Compound & Space group & Functional & Remark & Result \\
\hline
orthorhombic TaNb₂W₂ & Cmcm & r2SCAN & - & calculated bandgap energy 0.00 eV \\
tetragonal HfNbGe & I4/mmm & r2SCAN & - & Hf 5d orbital occupancy per atom 3.0; band center ε_5d − EF of occupied Hf states -2.07 eV; Nb 4d orbital occupancy per atom 4.3; band center ε_4d − EF of occupied Nb states -2.13 eV; Ge 4s orbital occupancy per atom 1.2; band center ε_4s − EF of occupied Ge states -9.30 eV \\
tetragonal Sr₃Ge₂ & P4/mbm & r2SCAN & - & ΔHf -0.59 eV atom⁻¹ \\
orthorhombic CaMgZn & Pnma & r2SCAN & - & Vzz(Ca) 1.13 ×10²¹ V/m²; η of the EFG at Ca 0.31; Ca quadrupolar coupling magnitude 1.11 MHz; highest ν_NQR(Ca) 0.236 MHz; Vzz(Mg) -0.61 ×10²¹ V/m²; η of the EFG at Mg 0.35 \\
tetragonal Sc₂O₂Te & I4/mmm & r2SCAN shifted to the HSE06 gap & - & long-wavelength index of refraction 2.84; high-frequency dielectric constant 8.07; n at 589 nm 3.25; Δn (long-wavelength limit) 0.343; birefringence Δn at 589 nm 0.548; direct absorption onset at α = 1 μm⁻¹ 2.52 eV \\
hexagonal YCo₆P₄ & P-6m2 & r2SCAN & - & atomic volume 11.7 A^3/atom \\
hexagonal ScRh₆GeP₃ & P-6 & r2SCAN & - & shortest Rh–P distance 2.23 Å; shortest Rh–Ge distance 2.52 Å; shortest Sc–P distance 2.89 Å \\
tetragonal YTiSi & P4/nmm & r2SCAN & metallic, and in good metals electrons carry most of the heat & electronic thermal conductivity from the Wiedemann–Franz law at room temperature 11 W/(m·K); ratio of bulk to shear moduli (K/G) 1.54; longitudinal speed of sound 6.28 km/s; shear-wave speed cs 3.70 km/s; average sound speed v_avg 4.11 km/s; T_Debye 445 K; κL,min 1.0 W/(m·K) \\